Rh2CoSe6, (100)-oriented film, ≈9-Å-thick layer with the outermost Se substituted by Te, indices in the ordered crystal's lattice basis / DFT-r2SCAN (remark: doubtful: the average over energy may be far from the value at the Fermi level itself, and can even change the other way) / density of states within about 0.2 eV of the Fermi energy: 0.640 states/eV per atom
Mg5Sb (Cmmm), (100)-oriented surface, film thickness 8.9 Å / DFT (LDA) (remark: doubtful: the k-mesh, or the interpolation on it, may be too coarse) / density of states within about 0.2 eV of the Fermi energy: 0.425 states/eV per atom
Mg8La (I4/mmm) / mBEEF / density of states within about 0.2 eV of the Fermi energy: 0.383 states/eV per atom
Ti2Nb3N5 (I4/mmm) / DFT-PBEsol / density of states within about 0.2 eV of the Fermi energy: 0.438 states/eV per atom
LaRhNiSi2 (I-4m2), (100) surface, 6.1 Å film / DFT-r2SCAN / density of states within about 0.2 eV of the Fermi energy: 0.616 states/eV per atom
Sc3Zr2N4 (R-3m), (10-11)-oriented surface, film thickness 11.0 Å / DFT-r2SCAN / density of states within about 0.2 eV of the Fermi energy: 0.468 states/eV per atom
BaCaAu2 (P4/mmm), (110) surface, 8.0 Å film / r2SCAN+D4 / density of states within about 0.2 eV of the Fermi energy: 0.699 states/eV per atom
SrY2S3 (P-3m1), (11-20)-oriented surface, film thickness 7.9 Å / MS-B86bl / density of states within about 0.2 eV of the Fermi energy: 0.467 states/eV per atom
Zr2GaC (R-3m) / OFR2 / density of states within about 0.2 eV of the Fermi energy: 0.334 states/eV per atom / average vF: 5.237 10⁵ m/s
CaAu4Ag2 (I4/mmm) / DFT-r2SCAN / density of states within about 0.2 eV of the Fermi energy: 0.305 states/eV per atom
RuPdGa2 (Fm-3m), (110) surface, 8.5 Å film / DFT (LDA) / density of states within about 0.2 eV of the Fermi energy: 0.508 states/eV per atom
AsP (R-3m) / rVV10 / density of states within about 0.2 eV of the Fermi energy: 0.138 states/eV per atom
LaIrAl3, (100)-oriented film, ≈9-Å-thick layer / HISS+SOC (remark: doubtful) / density of states within about 0.2 eV of the Fermi energy: 0.479 states/eV per atom
HfTi2C3 (I4/mmm), (110)-oriented surface, film thickness 13.3 Å / DFT-HSE06 / density of states within about 0.2 eV of the Fermi energy: 0.105 states/eV per atom
In5Ge, (010) film, about 8 Å thick, with Al for the outermost In / DFT-PBEsol / density of states within about 0.2 eV of the Fermi energy: 0.496 states/eV per atom
Ag2CuSnSe4 (I-4), (100)-oriented surface, film thickness 14.7 Å / HSEsol / density of states within about 0.2 eV of the Fermi energy: 0.361 states/eV per atom
CmPd3, (111)-oriented film, t ≈ 7 Å, Hf replacing the outermost Cm atoms / DFT (LDA) / density of states within about 0.2 eV of the Fermi energy: 0.486 states/eV per atom / spin polarization near EF: 0.65 % / highest spin moment of any atom: 6.528 μ_B
Ir2Sn3 (C2/c), (010) surface, 9.0 Å film / DFT-r2SCAN / density of states within about 0.2 eV of the Fermi energy: 0.308 states/eV per atom
HfTi2Si2 (P4/mbm), (101) surface, 6.0 Å film / r2SCAN+SOC / density of states within about 0.2 eV of the Fermi energy: 0.789 states/eV per atom
Mn2Fe5 (P-1), (010)-oriented surface, film thickness 10.6 Å / DFT-r2SCAN / density of states within about 0.2 eV of the Fermi energy: 0.696 states/eV per atom / spin polarization near EF: -56.37 % / highest spin moment of any atom: 3.938 μ_B
CaIrO3, (001)-oriented film, ca. 10 Å thick, outermost oxygen exchanged for sulfur / DFT-PBEsol / density of states within about 0.2 eV of the Fermi energy: 0.606 states/eV per atom / spin polarization near EF: -0.17 % / highest spin moment of any atom: 0.334 μ_B
W3Al8 (C2/m), (100)-oriented surface, film thickness 13.4 Å / EV93 / density of states within about 0.2 eV of the Fermi energy: 0.459 states/eV per atom
MoIr2, (001) film, about 11 Å thick ({0001} on the underlying hexagonal axes), with Rh for the outermost Ir / DFT-r2SCAN / density of states within about 0.2 eV of the Fermi energy: 0.935 states/eV per atom
ScHf4Zn5 (P4/mmm), (110) surface, 4.6 Å film / DFT-HSE06 / density of states within about 0.2 eV of the Fermi energy: 0.691 states/eV per atom